| crystal | space group | system | functional | vacuum work function [eV] |
|---|---|---|---|---|
| TiMo5 | P2/m | (100) face, 5.5 Å thick film | WC | 3.42 |
| KTl2Bi | Fm-3m | (110) face, 8.6 Å thick film | PBE+D3 | 3.06 |